Task: estimate the r2SCAN+rVV10 result for neutral Mn_Al in AlAu5Mn in P4/mmm (periodic cell with 28 atoms).
Answer: D(E) averaged from about 0.4 eV below to about 0.4 eV above EF 0.314 states/eV per atom, spin polarization ratio near the Fermi energy 0.99 %, total magnetization of the cell 4.065 μ_B and highest spin moment of any atom 4.491 μ_B

Task: estimate the DFT-r2SCAN result for SrPtSbAs in Amm2.
Answer: D(E) averaged from about 0.4 eV below to about 0.4 eV above EF 0.346 states/eV per atom

Q: What does DFT-HSE06 give for B_C in ZrHfCN in I-4m2 (1 out of 8)?
A: The D(E) averaged from about 0.4 eV below to about 0.4 eV above EF is 0.200 states/eV per atom.

Task: estimate the DFT-HSE06 result for AgIrBa2C in P4/mmm.
Answer: D(E) averaged from about 0.4 eV below to about 0.4 eV above EF 0.362 states/eV per atom

Task: estimate the DFT-PBEsol result for Te substituting for Se in La5CSe4 in I4 (1 in 12).
Answer: D(E) averaged from about 0.4 eV below to about 0.4 eV above EF 0.470 states/eV per atom

Task: estimate the DFT-r2SCAN result for Mn_Sc (15-fold site) in CuSc2Ge2 in C2/m (1 out of 12).
Answer: D(E) averaged from about 0.4 eV below to about 0.4 eV above EF 0.456 states/eV per atom, spin polarization ratio near the Fermi energy -1.84 %, total magnetization of the cell 1.623 μ_B and highest spin moment of any atom 4.088 μ_B

Q: What does DFT-PBEsol give for a neutral In vacancy in Ta2NbIn2S6 in C2 (33-atom cell)?
A: The D(E) averaged from about 0.4 eV below to about 0.4 eV above EF is 0.353 states/eV per atom.

Task: estimate the DFT-r2SCAN result for a neutral Zr-on-Al antisite (14-fold site) in ZrFe4Al8 in C2/m (26-atom cell).
Answer: D(E) averaged from about 0.4 eV below to about 0.4 eV above EF 0.459 states/eV per atom, spin polarization ratio near the Fermi energy -22.45 %, total magnetization of the cell 12.5 μ_B and highest spin moment of any atom 2.001 μ_B

Task: estimate the vdW-DF-cx result for neutral Sc_i in ZrSc2S3 in P63/mmc (periodic cell with 36 atoms).
Answer: D(E) averaged from about 0.4 eV below to about 0.4 eV above EF 0.520 states/eV per atom

Task: estimate the r2SCAN+rVV10 result for stannite SnMnCu2Se4 in I-42m.
Answer: D(E) averaged from about 0.4 eV below to about 0.4 eV above EF 0.105 states/eV per atom, spin polarization ratio near the Fermi energy 35.31 % and highest spin moment of any atom 4.396 μ_B

Q: What does r2SCAN+rVV10 give for Sb_In (site 1 of 2) in In3Te4 in R-3m (1 out of 12)?
A: The D(E) averaged from about 0.4 eV below to about 0.4 eV above EF is 0.264 states/eV per atom.

Q: What does DFT-HSE06 give for Mo substituting for Co in B2 CoAl in Pm-3m (1 in 16)?
A: The D(E) averaged from about 0.4 eV below to about 0.4 eV above EF is 0.189 states/eV per atom.

Q: What does DFT-PBEsol give for Cd substituting for Sn in Ti5Sn3 in P63/mcm (1 in 12)?
A: The D(E) averaged from about 0.4 eV below to about 0.4 eV above EF is 0.936 states/eV per atom.

Q: What does DFT-r2SCAN give for Mg_In in InPd3 in Pmmn (1 out of 8)?
A: The D(E) averaged from about 0.4 eV below to about 0.4 eV above EF is 0.481 states/eV per atom.

Q: What does DFT-HSE06 give for neutral Ga_Zn in GaZnIr2 in P4/mmm (periodic cell with 32 atoms)?
A: The D(E) averaged from about 0.4 eV below to about 0.4 eV above EF is 0.179 states/eV per atom.

Q: What does DFT-PBEsol give for V8Nb3Zr in P3m1?
A: The D(E) averaged from about 0.4 eV below to about 0.4 eV above EF is 1.144 states/eV per atom.